compound & symmetry & case & functional & remark & result \\
\hline
α-cristobalite SiO$_2$(101) surface with a coverage of 4.9 F/nm² & - & etch step (*O)2SiF2 + CF3(g) → (*O)SiF2• + *OCF3 (CF3• breaking the Si-O back bond, from the O side; once the site has reacted with 1 HF), 1.63 nm² cell & rev-vdW-DF2//r2SCAN+rVV10 & not checked against measurements; other bonds change too & relative energy of the product (separated reactants = 0) -0.02 eV \\
hydroxylated m-HfO$_2$($\bar{1}$11) surface bearing 2.3 terminal and 2.3 bridging OH plus 2.3 H$_2$O per nm² & - & reaction O-H* + InMe3 → O-InMe2* + CH4 (first ligand exchange), 1.31 nm² cell & r2SCAN+rVV10 & this method missed its lab check on barriers; other bonds change too & forward reaction barrier from the adsorbed state 0.58 eV; energetic span of the reaction path, desorption included (largest rise from any state to a later one) 0.58 eV \\
(10$\bar{1}$0) face of AlN whose topmost Al atoms each carry one NH$_2$ and whose topmost N atoms each carry one H & - & band of the symmetric N-C stretch of CH3 bonded to N (3 modes per cell) at the reacting site after the step N-H* + Hf(NMe2)4 → N-Hf(NMe2)3* + HNMe2, 0.9 nm² cell & rev-vdW-DF2 & the product may have lower forms & d$_{avg}$ of the bonds involved in the stretching mode 1.453 Å \\
monoclinic Ga$_2$O$_3$ & - & Ga-site Sn neighboring the Ga vacancy ($\mathrm{Sn_{Ga}}$–$\mathrm{V_{Ga}}$), charge -1, spin 1/2, on the Ga site with 4 O at a mean 1.84 Å and the Ga site with 4 O at a mean 1.84 Å, about Cs symmetry, nucleus: Ga with 4 O at 1.83 to 1.86 Å, 3.27 Å from the atom with the most spin, mean of 2 alike & DD-PBE0 on HSE06 geometries & this charge is never the stable one & ⁶⁹Ga nuclear quadrupole coupling eQV_zz/h 13.6 MHz; Voronoi spin population of the atom -0.001 electrons \\
cleavage reaction N$_2$H$_4$(a) → 2 NH$_2$(a) on the CH$_2$CHCH$_2$-covered Rh(211) facet (2.8 CH$_2$CHCH$_2$ per square nanometre) & - & 1.07 nm² cell & RPBE//rev-vdW-DF2 & any barrier to entering the layer is left out & transition-state energy referenced to the vapor-phase reactant 0.27 eV \\
bare cubic TaN(100), distorted & - & etch step *NH2 + *NH → *N + NH3(g) (NH3 forming from NH2 and a neighbouring NH; once the site has reacted with 3 HCl), 1.54 nm² cell & r2SCAN+rVV10 & not checked against measurements; a higher saddle may lie on the way; its electronic state is in doubt; other bonds change too; the ideal slab's distortion is peculiar to this cell; the initial surface may have a lower form; the reference surface relaxed to a lower form; the saddle covers only a later part of the step & energy barrier 1.03 eV \\
clean (110) surface of GaAs & - & surface Ga atom (bonded to 3 As, and to N of the adsorbate; 0.2 Å below the adsorbate-free surface's top heavy atom) beside the adsorbed product of the step N2H4 → NHNH2* + H* (N2H4 dissociates at a bond to H), coverage 0.74 per nm² & r2SCAN ΔSCF on r2SCAN+rVV10 geometries & its lab check passed, but had no case like this; the product may have lower forms & Ga 2p3/2 chemical shift referenced to the substrate's own Ga 2p3/2 line -0.05 eV; initial-state Ga 2p3/2 chemical shift referenced to the substrate signal -0.41 eV; screening component of the substrate-referenced gallium 2p3/2 binding-energy shift 0.36 eV \\
La$_3$Cd$_2$As$_6$ & C2/m & r2SCAN structure, axes b < c < a & LAK + Boltzmann transport with a constant mean free path & the same calculation in r2SCAN missed its lab check; the mean Hall coefficient's sign depends on the scattering that is assumed; so anisotropic that a polycrystal's value can lie far from the mean; numerically unsure, as it hardly conducts in one direction & ordinary Hall effect (OHE) coefficient averaged over orientations at 295 K (weak field, negative for electrons) -17.9 ×10⁻¹⁰ m³/C \\
CH(SiH$_3$)CHCHCHCH ring adsorbed on Si/Ti-terminated Ti$_5$Si$_3$(0001) & - & - & detailed balance with unit sticking on optB88-vdW//rev-vdW-DF2 & the same calculation in rev-vdW-DF2 missed its lab check on binding energies; the program warned about an electronic state; some starts fell apart, so it may be short-lived & log10 k$_{des}$ (s⁻¹) at 200 °C -9.0; log10 k$_{des}$ (s⁻¹) at 300 °C -4.3; log10 k$_{des}$ (s⁻¹) at 400 °C -1.0 \\
amorphous mixed oxide of indium, gallium and zinc in the atomic proportions 4:1:1 & - & In atom (bonded to 5 O; 3.35 Å from the defect) at interstitial H (charge +1; as a hydroxyl; nearest metals Ga at 2.6 Å, In at 2.6 Å, In at 2.8 Å, In at 3.0 Å and In at 3.3 Å) & LAK on r2SCAN geometries & such values missed their lab check, which had only other elements; a learned potential made the glass; the structure isn't a minimum in HSE06; includes a lasting rearrangement of the glass & C_Q (e²qQ/h) of ¹¹⁵In -327 MHz \\
gaseous Rh(O)H2 & - & name: dihydridooxorhodium & binary-encounter-Bethe (BEB) theory on G0W0 levels//ωB97X-D3(BJ) & not checked against measurements & maximum total electron-impact ionization cross section 8.31 Å²; position of the maximum in the electron ionisation cross-section 82 eV \\
Si–Ge bond oxidation by aqueous H$_2$O$_2$/NH$_3$ in the SiH$_3$-GeH$_3$ cluster model of SiGe & - & 3 further explicit waters, etchant at 1 mol/L, its parts already together, multistep oxidation & LC-ωPBE-D3(BJ)/SMD//B3LYP-D4 & this method missed its lab check; the change with temperature is unreliable; ωB97M-V's barriers for Ge and SiGe are far above those from measured etch rates & per-bond log10 TST rate (rate in s⁻¹) for 1 M preassociated etchant at T = 80 °C -3.6 \\
the gas-phase addition MoO2(acac)2 + SiH4 → Mo(SiH3O)(acac)2(OH) & - & acac: acetylacetonate & transition-state theory with Eckart tunneling on ωB97M-V//ωB97X-D3(BJ) (ωB97X-V for some structures) & not checked against measurements; needs a change of spin, so may be far slower; may be far slower at low pressure; a path in another spin may be far faster & log10 of the ratio of the singlet-path reaction rate to the collision rate at 100 °C in the high-pressure limit -23.8; log10 of the ratio of the singlet-path reaction rate to the collision rate at 200 °C in the high-pressure limit -19.9; log10 of the ratio of the singlet-path reaction rate to the collision rate at 300 °C in the high-pressure limit -17.3; log10 of the ratio of the singlet-path reaction rate to the collision rate at 400 °C in the high-pressure limit -15.4 \\
NH$_3$(ad) → NH$_2$(ad) + H(ad) on Mo(110) with toluene precoverage 1.1 nm⁻² & - & 1.75 nm² cell & r2SCAN+rVV10//rev-vdW-DF2 & the same calculation in rev-vdW-DF2 missed its lab check on clean surfaces' barriers; any barrier to entering the layer is left out & transition-state energy referenced to the vapor-phase reactant -0.34 eV \\
AlF3 & - & recoiling Al atom, α-AlF3 structure, bonded to 6 F, 176-atom cell at 0 K, kicked along [-0.73 1 -0.27 0.68], 43° from pointing at a bonded neighbour, on a line that passes 0.8 Å from the F atom 3.6 Å ahead & r2SCAN molecular dynamics & - & highest kinetic energy reached by any atom except the primary knock-on atom after a recoil of 29.7 eV 3.1 eV \\
amorphous Ru24W36N40 & - & melt-quenched & LDA on PBEsol geometries & a learned potential made the glass & DOS at E$_F$ 0.48 states/(eV atom) \\
HfS$_2$ (P-3m1) with 5.56% of the S sites occupied by As (1.7×10²¹ cm⁻³) & - & bulk layered crystal, periodic array of neutral dopants, at the undoped r2SCAN+rVV10 lattice, no spin-orbit coupling & LAK on r2SCAN+rVV10 geometries & not checked against measurements; a negative gap means that bands overlap; its carriers are neither clearly free nor bound & computed energy gap between the highest occupied and lowest unoccupied bands of the doped cell on the k-point mesh -0.212 eV \\
additional molybdenum atom in the amorphous MgSiO$_3$ matrix & - & mean over cells' lowest sites & DD-PBE0 on r2SCAN geometries & not checked against measurements; a learned potential made the glass & ε(3+/4+) − E$_v$ 2.27 eV; ε(2+/3+) − E$_v$ 4.40 eV; ε(1+/2+) − E$_v$ 4.51 eV; ε(0/1+) − E$_v$ 5.60 eV \\
bare W(110) & - & band of the W-O stretch of O bonded to Mo and three W (mixed with the Mo-O stretch of O bonded to Mo and three W; the highest in wavenumber of 3 such; one mode per cell) at the reacting site after the step MoO2Cl* → MoO2* + Cl* (earlier: MoO2Cl2 dissociates at its bond to Cl), 1.1 nm² cell & rev-vdW-DF2 & not checked against measurements; other bonds also changed, which the equation doesn't show; the product may have lower forms & infrared intensity per cell for polarization perpendicular to the surface 1.2 km/mol \\
clean Ge(100)-p(2×2) surface with asymmetric dimers & - & surface Ge atom (bonded to 3 Ge, and to Zr of the adsorbate; 0.2 Å below the adsorbate-free surface's top heavy atom; one of 2 alike) beside intact adsorbed Zr(NMe2)4, coverage 0.78 per nm² & PBEsol ΔSCF on r2SCAN+rVV10 geometries & its lab check passed, but had no case like this; a 3p hole stands in for the 3d one & Ge 3d5/2 BE (vs. E$_{vac}$ of the adsorbate-free surface, one-point calibration to experiment) 33.34 eV; Ge 3d5/2 chemical shift referenced to the substrate's own Ge 3d5/2 line -0.48 eV \\
reaction Al(CH3CH(CH2)CH3)2(iPr-amd)* → Al(CH3CH(CH2)CH3)(iPr-amd)* + CH3CH(CH2)CH3* on Al/Cu-terminated θ-CuAl2(101) & - & iPr-amd: N,N'-diisopropylacetamidinate & rev-vdW-DF2 & this method missed its lab check & intrinsic activation energy of the surface step, from the adsorbed reactant 0.49 eV; transition-state energy referenced to the vapor-phase reactant -0.67 eV \\
aqueous reaction Si(OH)F$_2$-NHSiH$_3$ + F⁻ + NH$_4$⁺ (Si–N cleavage, silicon nitride cluster model) & - & 3 further explicit waters, etchant at 1 mol/L, its parts already together, associative path & LC-ωPBE-D3(BJ)/SMD//B3LYP-D4 & this method missed its lab check & ΔG$_{TS4}$ relative to the sum of the isolated reactants (Si-N scission, T = 25 °C) 22.7 kJ/mol; relative Gibbs energy of the post-reaction complex (25 °C, separated reactants as zero) -25.6 kJ/mol \\
amorphous In-Ga-O with In:Ga = 1:2 & - & O atom (bonded to 1 In and 2 Ga; 2.69 Å from the defect) at an O vacancy holding one H (charge +1; as H on metal; the missing O was bonded to 3 Ga; nearest metals Ga at 1.9 Å, Ga at 1.9 Å, Ga at 2.6 Å, In at 3.2 Å and Ga at 3.3 Å) & LAK on r2SCAN geometries & such values missed their lab check; a learned potential made the glass & ¹⁷O quadrupolar coupling constant C_Q 5.25 MHz \\
the aqueous oxidation of the Cd-Te bond of Cd(OH)(H2O)2-TeH (a cluster model of CdTe) by H2O2 & - & 3 further explicit waters, etchant at 1 mol/L, multistep oxidation & ωB97M-V/SMD//B3LYP-D4 & this method missed its lab check; a structure keeps a stray imaginary mode; includes the metal's uptake of water; the metal may hold too few waters & Gibbs energy of the seventh transition state relative to the separated reactants (Cd-O forms and Cd-Te breaks, 25 °C) -153.2 kJ/mol; relative Gibbs energy of the post-reaction complex (25 °C, separated reactants as zero) -168.2 kJ/mol \\
(01$\bar{1}$2) surface of InF$_3$ & - & ligand transfer F* + SiHCl(CH3)2 → H* + SiFCl(CH3)2, which hands H to a top In atom (originally bonded to 6 F), 1.17 nm² cell & ωB97M-V//r2SCAN+rVV10 & not checked against measurements; other bonds change too & overall reaction energy, separated reactants to separated products -0.15 eV; reaction energy from the separated reactants to the adsorbed products, before desorption -1.05 eV; ΔE$_{des}$ of the gaseous product 0.90 eV \\
HfZrO$_4$ & Pc & Hf-site Ta ($\mathrm{Ta_{Hf}}$), net spin 0 μB at charge +1 and 1 μB at charge 0 & HSE & the host also self-traps holes; such values missed their lab check & free-to-bound emission linewidth at 0 K (hole capture in charge state 0) 0.55 eV \\
InAlP$_2$, P-4m2 phase, with 1.56% of P replaced by O (3.4 × 10^20 cm^-3) & - & ordered alloy, periodic array of neutral dopants, at the undoped r2SCAN lattice, no spin-orbit coupling & TASK on r2SCAN geometries & not checked against measurements & computed band-centre energy of the second-lowest majority-spin gap-state band, referenced to the VBM 2.12 eV; computed lower edge of the second-lowest majority-spin in-gap impurity band relative to the valence band maximum 2.04 eV; computed top of the second-lowest majority-spin impurity band in the band gap, measured from the valence-band maximum 2.26 eV; band filling of the second-lowest majority-channel impurity band inside the gap 0.0 %; O weight of the second-lowest majority-spin in-gap impurity band 4 %; contribution from atoms neighbouring the O impurity to the second-lowest-lying majority-spin defect band in the gap 45 % \\
rhombohedral YOF & R$\bar{3}$m & Ni in an interstitial position ($\mathrm{Ni_{i}}$) & r²SCAN & a lower state may be missing & on-site magnetic moment of Ni in the +3 charge state, integrated over the PAW sphere 0.82 μB; on-site magnetic moment of Ni in the +2 charge state, integrated over the PAW sphere 1.50 μB; on-site magnetic moment of Ni in the +1 charge state, integrated over the PAW sphere 0.90 μB \\
a single P adatom on Cu(110) & - & - & r2SCAN+rVV10 & - & nearest-neighbor Cu distance at the saddle point of the minimum-barrier hop 2.17 Å; adatom height at the transition state of the easiest hop, relative to the clean surface's outermost atom 0.93 Å; QTAIM (Bader) charge at the saddle point of the lowest-barrier hop -0.45 e; magnitude of the adatom's Hirshfeld spin moment at the transition state of the lowest-barrier hop 0.00 μB \\
bare Ir(111) & - & O atom (in C2CoNO3; bonded to C; O-C 1.17 Å) of reacted Co(CO)3(NO) (split into C2CoNO3 (on Ir) and CO (on Ir)), coverage 0.98 per nm² & PBEsol ΔSCF on r2SCAN+rVV10 geometries & its lab check passed, but had no case like this; other products may be lower & BE(O 1s) relative to the Fermi edge with single-line experimental calibration 531.04 eV \\
second transition state in the aqueous oxidation of the Si-H bond of Si-H on the dimer of a nine-atom cage cut from Si(100) and capped with H (a cluster model of silicon) by H2O2 with F⁻ & - & 3 further explicit waters, etchant at 1 mol/L, its parts already together, multistep oxidation; at this point: H-O forms, Si-H breaks, O-O breaks and H transfer & ωB97M-V/SMD//B3LYP-D4 & - & Si-H WBO (bond to leaving group) 0.66; IAO net charge q(Si) of the central atom 0.41 e; leaving H atom charge (IAO) -0.09 e \\
aqueous oxidation of the Ge-Ge bond of Ge(OGeH3)3-GeH3 (a cluster model of germanium under its native oxide) by HO2⁻ & - & 3 further explicit waters, etchant at 1 mol/L, multistep oxidation & ωB97M-V/C-PCM//B3LYP-D4 & this method missed its lab check; the change with temperature is unreliable; probably too high, as this functional overestimates saddles with a long O-O bond; ωB97M-V's barriers for Ge and SiGe are far above those from measured etch rates & log10(k$_{Eyring}$/s⁻¹) per bond at 80 °C with 1 mol/L etchant 1.5 \\